First-principles data

At the r²SCAN+rVV10//rev-vdW-DF2 level, COOH adsorbed on Ru(0001) with an O precoverage of 5.9 nm⁻² (1.02 nm² surface supercell) (remark: the same calculation in rev-vdW-DF2 missed its lab check on clean surfaces) shows a formation energy (against H2O(g), CH4(g) and H2(g)) of 1.31 eV and a change in adsorption energy from the clean surface (positive if weaker) of 0.21 eV.
According to LC-ωPBE-D3(BJ)/SMD//B3LYP-D4, the aqueous cleavage of the Sc-N bond of Sc(OH)2(H2O)-NHSc(OH)2(H2O) (a cluster model of ScN) by HF (3 further explicit waters, etchant at 1 mol/L, a path on which the metal first binds the new group) (remark: this method missed its lab check; the metal has fewer neighbors than in many solids, so may react far more easily than its film; the metal may hold too few waters; ωB97M-V's barriers on metals are below measured ones; forms with a further bridge, which can be much lower, were left out) has a Gibbs energy barrier at 25 °C (largest rise from the reactants or any minimum reached first) of 54.0 kJ/mol and a log10 of the Eyring rate per bond in s⁻¹ (25 °C, 1 mol/L of etchant) of 3.3.
According to one-shot HSE06 on r²SCAN+rVV10 orbitals and geometries, a free-standing Hf0.5Zr0.5O2 slab (parent phase: polar orthorhombic Pca21, orientation: (100), cation layers: 6) (polar axis ∥ c, Hf–Zr alternating planes, 1×2 cell, bare, 1 Zn on Hf and 1 V_O per 51 Å² cell, dopants one cation layer beneath the surface at the lower-vacuum-level face (as found before doping)) (remark: not checked against measurements; the k-mesh can miss a band edge) has an ionisation energy (face with the higher vacuum level before doping) of 8.37 eV, an ionisation energy (face with the lower vacuum level before doping) of 8.58 eV, an electron affinity (face with the higher vacuum level before doping) of 2.98 eV, an electron affinity (face with the lower vacuum level before doping) of 3.19 eV and a calculated band gap (counting any surface states) of 5.39 eV.
According to rev-vdW-DF2 on r²SCAN+rVV10 geometries, the reaction Nb-O + CH3OH → Nb-OCH3 + H-O of one molecule with one Nb-O bond in amorphous Nb2O5 (at one 3.39 Å bond picked for a low transition state, with the attacked Nb bonded to 5 O, and the leaving O to 2 Nb at angles of 113° and 134° to the bond) (remark: the same calculation in r2SCAN+rVV10 missed its lab check on reaction energies; a learned potential made the glass; other bonds change too; the search is unsure in glasses with a metal; the attacked bond doesn't fully break; counted from a lower form of the glass) has a reaction energy (from the free gas and the empty glass, negative if favourable) of -0.51 eV.
According to LAK on r²SCAN geometries, the nearest metal to an H on metal at an O vacancy holding two H (charge 0) in amorphous In-Ga-Zn oxide (In:Ga:Zn = 3:1:2) (remark: such values missed their lab check, which had only other elements; a learned potential made the glass; some sites include a lasting rearrangement of the glass) has a size of the quadrupole coupling C_Q of ¹¹⁵In (mean over 8 sites where that is In) of 194 MHz, a size of the quadrupole coupling C_Q of ¹¹⁵In (lowest of 8 sites where that is In) of 102 MHz, a size of the quadrupole coupling C_Q of ¹¹⁵In (highest of 8 sites where that is In) of 280 MHz, a scatter (1σ) of the size of the quadrupole coupling C_Q of ¹¹⁵In (over 8 sites where that is In) of 56 MHz, a size of the quadrupole coupling C_Q of ¹¹⁵In (mean over the 3 sites where it's bonded to 4 O and 1 H) of 185 MHz and a size of the quadrupole coupling C_Q of ¹¹⁵In (mean over the 3 sites where it's bonded to 5 O and 1 H) of 221 MHz.
According to r²SCAN+rVV10, the etch step *AlF2 + *O + HF(g) + H2O(g) → *AlF2-F + *O-H + H2O(g), where F is shared with Al (HF splitting its H-F bond over AlF2 and O, with H2O as the proton's relay) on amorphous Al2O3 with 7.2 F per nm² (at a site with one Al that starts bonded to F at 1.65, F at 1.72, O at 1.79 and O at 1.82 Å, 1.11 nm² cell) (remark: not checked against measurements; one patch of a glass that a learned potential made; one site of one small amorphous model; the surface is metastable, as it has a lower form) has a co-adsorption energy of both molecules before reaction (negative if bound) of -2.28 eV.
According to r²SCAN ΔSCF on r²SCAN+rVV10 geometries, an O atom (bonded to O, and to 2 Zr of the surface) of intact adsorbed O3 on bare monoclinic ZrO2(-111) (coverage 0.75 per nm²) (remark: its lab check passed, but had no case like this) has an initial-state part of the O 1s shift (relative to the substrate's own line) of 1.47 eV.
At the r²SCAN ΔSCF level, an O atom (neighbours Ga at 1.78 Å (which has 4 O), Zn at 1.96 Å (3 O), In at 2.12 Å (5 O); 2.52 Å from the defect) at an O vacancy with one H 2.4 Å away (charge -1; as H on metal; the missing O was bonded to 2 In, 1 Ga and 1 Zn; the metals nearest to the vacant site are In at 1.7 Å, Ga at 1.9 Å, Zn at 2.3 Å, In at 2.6 Å and Zn at 3.4 Å) in amorphous In-Ga-Zn-O (In:Ga:Zn = 1:3:6) (remark: not checked against measurements; a learned potential made the glass; it may ionize in a larger cell; metals trap two of the electrons, and in HSE06 such forms are almost never as stable as charge +1; without the cell's charged background, about 0.2 eV higher per unit of positive charge) shows a core-level O 1s binding-energy shift (relative to its element's mean in the defect-free film) of -0.28 eV.
According to optB88-vdW//rev-vdW-DF2, the reaction Ni(iPr-dad)* → Ni* + iPr-dad* on Al-terminated NiAl(100) (iPr-dad: 1,4-diisopropyl-1,4-diazabutadiene) (remark: the same calculation in rev-vdW-DF2 missed its lab check; the saddle has no imaginary mode on a rigid slab; the barrier may be too low, as DFT didn't follow the whole path; an earlier saddle may be higher) has an activation barrier from the adsorbed reactant of 0.71 eV.
According to harmonic transition-state theory on optB88-vdW//rev-vdW-DF2, the reaction AlH3(N(CH3)3)* → AlH2(N(CH3)3)* + H* on Ir(111) precovered with 3.1 acac per nm² (1.61 nm² cell, acac: acetylacetonate) (remark: the same calculation in rev-vdW-DF2 missed its lab check on clean surfaces' barriers; the layer has a lower arrangement that the search missed; the layer rearranges into a higher form than its reference, and a lower one may exist; the search may have missed a lower arrangement of the layer; any barrier to entering the layer is left out; may be too fast, as any rise to the separated fragments isn't counted) has a log10 of the reaction probability per collision from the gas (300 °C, if the layer doesn't block it) of 0.0.
According to rev-vdW-DF2, the band of the rock of NH2 bonded to Al and Mo (one mode per cell) at the reacting site after the step N-H* + MoO2Cl2 → N-MoO2Cl* + HCl on AlN(10-10) passivated with one NH2 group on every outermost Al and one H atom on every outermost N (0.9 nm² supercell) (remark: the product may have lower forms; less sure, as it couples to atoms that were held) has a harmonic wavenumber of 599 cm-1.
According to harmonic transition-state theory on optB88-vdW//rev-vdW-DF2, the elementary step CH3CH2CH2* + * → CH3CH2CH* + H* on Ni2Al3(10-11) with Al termination (remark: the same calculation in rev-vdW-DF2 missed its lab check on barriers) has a log10 of the forward rate constant in s⁻¹ (200 °C) of -1.1, a log10 of the forward rate constant in s⁻¹ (300 °C) of 1.3, a log10 of the forward rate constant in s⁻¹ (400 °C) of 3.0 and a log10 of the backward rate constant in s⁻¹ (300 °C, per site at unit coverages) of 0.2.
At the r2SCAN meta-GGA level, a ruthenium dopant on a zirconium site (RuZr) in orthorhombic Si2Zr (#63) (chemical potentials bounded by the elemental phases or spontaneous vacancy formation, competing compounds not considered) (remark: not checked against measurements) shows a solution energy (Zr-rich, Ru from bulk Ru) of 2.21 eV and a solution energy (Si-rich, Ru from bulk Ru) of 0.63 eV.
According to r²SCAN molecular dynamics, a primary knock-on nitrogen atom in cubic BN (#216) (T = 0 K, N = 184 atoms, CN = 4 (B), PKA direction [1 0.08 0.09], 55° off the PKA→B bond vector, impact parameter b = 0.5 Å to N 3.6 Å ahead) has a farthest excursion of the struck atom (after a recoil of 11.9 eV) of 0.95 Å, a farthest excursion of the struck atom (after a recoil of 17.2 eV) of 1.25 Å, a farthest excursion of the struck atom (after a recoil of 20.6 eV) of 1.48 Å, a farthest excursion of the struck atom (after a recoil of 24.8 eV) of 1.85 Å, a farthest excursion of the struck atom (after a recoil of 27.1 eV) of 2.02 Å and a farthest excursion of the struck atom (after a recoil of 29.7 eV) of 3.20 Å.
At the ωB97M-V//r²SCAN+rVV10 level, aniline adsorbed on zinc-blende ZnS(110), with one H2S for each top Zn, a third of them split into SH and H (molecular adsorption, coverage 0.82 nm⁻²) (remark: not checked against measurements; at best metastable, as a reacted form is lower in r2SCAN+rVV10) shows an adsorption energy (negative if bound) of -0.68 eV.
According to r2SCAN meta-GGA, a phosphorus dopant on a silicon site complexed with a carbon dopant on an oxygen site (PSi–CO) in low quartz (O2Si) (net spin moment: 1 μB for charge 0, 0 μB for charge -1) (remark: such barriers missed their lab check, and real ones can be far lower) has a classical capture barrier from the configuration-coordinate curves (electron capture at charge 0) of 0.31 eV, a Marcus capture barrier (electron capture at charge 0) of 0.29 eV and a Marcus capture barrier (hole capture at charge -1) of 1.83 eV.